Computed values

[r2SCAN meta-GGA] Ni3Be2Si4 in #44: Allen-Dynes logarithmic average frequency ωln calculated with the r2SCAN functional = 22.0 meV, clean-limit London penetration depth (r2SCAN) = 37 nm, r2SCAN superconducting coherence length in the clean limit = 124 nm, superconducting gap variation over the Fermi surface (r2SCAN) = 34 %, twice the first moment of the Eliashberg function α²F(ω) in r2SCAN = 628 meV², Jd (clean limit) = 59 MA/cm²